Simulation summary

Neutral arsenic on the indium site (AsIn) (next to 3 As and 1 P) in InAl<sub>2</sub>PAs<sub>2</sub> (space group #156) (48-atom cell, from the pure elements) was studied in r2SCAN, where its formation energy equals 1.75 eV.
Within r2SCAN, the ordered Ga<sub>0.5</sub>Al<sub>0.5</sub>As<sub>0.5</sub>Sb<sub>0.5</sub>(010) surface (space group #26) (7.2 Å film) is found to have a surface energy of 0.51 J/m².
the Na<sub>2</sub>ZrTeO<sub>6</sub>(11-20) surface (space group #148) (11.1 Å film) was studied in r2SCAN, where its calculated smallest direct gap equals 2.786 eV.
RuCuAl<sub>2</sub> (space group #225) was studied in r2SCAN, where its volume equals 13.1 Å³ per atom.
A neutral oxygen interstitial (O<sub>i</sub>) in TaCrP (space group #157) (27-atom cell) was studied in PBEsol, where its density of states within about 0.4 eV of the Fermi level equals 0.556 states/eV per atom, its net spin moment of the cell equals 0.000 μB and its largest spin moment on one atom equals 0.000 μB.
Within HSE06, the Mg<sub>3</sub>ZnIn(001) surface (space group #12) (9.3 Å film) is found to have a calculated band gap of 0.00 eV.
The (10-10) surface of IrCo5 (space group P-62m) (15.1 Å film) was studied in HSE06, where its density of states within about 0.2 eV of the Fermi level equals 0.220 states/eV per atom, its spin polarisation near the Fermi level equals -3.92 % and its largest spin moment on one atom equals 2.158 μB.
Within HSE06, Rb<sub>2</sub>ZrCl<sub>4</sub>Br<sub>2</sub> (space group #12) is found to have a formation energy of -2.04 eV per atom.